Calculated properties

| Compound | Space group | System | Method | Remark | Result | observed |
|---|---|---|---|---|---|---|
| TiTaC2 | P4/mmm | - | PET-OMAD-S (machine-learned potential) | - | GH 171.1 GPa; polycrystalline Young's modulus (Hill) 423.9 GPa; elastic modulus C11 489.2 GPa; elastic modulus C12 217.1 GPa; elastic modulus C13 100.0 GPa; elastic modulus C33 623.8 GPa | - |
| BaCu2S3 | Cmcm | - | PET-OMat-S (machine-learned potential) | - | K0 43 GPa | - |
| CoNiPAs | Pmm2 | - | PET-OMat-S (machine-learned potential) | without LO-TO splitting | highest Γ-point phonon frequency 357 cm⁻¹ | - |
| Ga4AlP5 | I-4m2 | - | GFN1-xTB (tight binding) | - | elastic modulus C44 50.12 GPa; Poisson's ratio (Hill) 0.262; estimated Vickers hardness (empirical correlation) 5.881 GPa; aggregate compressional wave velocity VP 5.928 km s⁻¹; transverse wave speed cT in a polycrystalline solid 3.367 km s⁻¹; Debye temperature derived from elastic moduli 396.1 K | - |
| L12 Pd3Fe | - | - | DFT-PBE | - | Debye temperature derived from elastic moduli 341.4 K | - |
| Cs4SnPb3Br12 | Im-3m | - | MACE-MPA-0 (machine-learned potential) | - | atomic volume 42.9 A^3/atom | - |
| InBN2 | R3 | - | DFT-PBE | doubtful | DOS near EF (about ±0.4 eV) 0.062 states/eV per atom | - |
| 4H-silicon carbide | - | P63mc starting geometry | PET-MAD-S 1.6+D3(BJ) (machine-learned potential) | - | formation enthalpy -0.36 eV per atom | formation enthalpy = -66.6 kJ/mol, or -0.345 eV/atom (4H) |
| Cs6PAs | P-6m2 | - | PET-OMat-S (machine-learned potential) | - | elastic modulus C44 3.38 GPa | - |
| Sn2GeSi5 | Cm | - | LAK | doubtful: the gap is so narrow that the bands may be inverted | mh* (harmonic average over directions) 0.183 m₀ | - |
| GeC5Si2 | Cm | - | DFT-PBEsol | - | calculated E_gap 1.16 eV | - |
| BAl2As2Sb | Imm2 | - | DFT-PBEsol | without LO-TO splitting | highest Γ-point phonon frequency 589 cm⁻¹ | - |